Simulation summary

r2SCAN run on Ba₂Pt₃PdZn₄ (P4̄m2, no. 115) finished: lattice parameter along the a axis = 4.455 angstrom, unit-cell parameter c = 10.42 angstrom
DD-r²SCANH run on SrGeF₆ (strontium hexafluorogermanate) (R3̄, no. 148), neutral Fᵢ, 32-atom supercell finished: calculated electronic gap between occupied and empty levels = 9.227 eV, net spin magnetic moment per cell = 1 μB, largest atomic spin magnetic moment = 0.873 μB
HSE06 run on (0001)-oriented V₃N₂ surface (R3̄c, no. 167), 9.4 Å slab finished: electronic DOS in a window of about ±0.2 eV centered on the Fermi energy = 0.446 states/eV per atom
PBEsol+SOC run on Ti₄RhCo (P4/mmm, no. 123) (remark: doubtful) finished: largest atomic spin magnetic moment = 0.092 μB
PET-OMat-S (machine-learned potential) run on Y₃PdIn₂Al₃ (P6̄2m, no. 189) finished: formation energy = -0.63 eV atom⁻¹
PET-MAD-S 1.6 (machine-learned potential) run on (101̄0)-oriented ScPd₂Sn surface (P6₃/mmc, no. 194), 7.7 Å slab finished: surface energy = 1.61 J/m^2
MACE-MPA-0 (machine-learned potential) run on Ti2WRu (P4/mmm) (remark: without LO-TO splitting) finished: highest-frequency Γ mode without LO–TO splitting = 278 cm^-1
PBEsol run on CrRu₂Sn (R3̄m, no. 166) (remark: doubtful: the average over energy may be far from the value at the Fermi level itself, and can even change the other way) finished: electronic DOS in a window of about ±0.4 eV centered on the Fermi energy = 0.516 states/eV per atom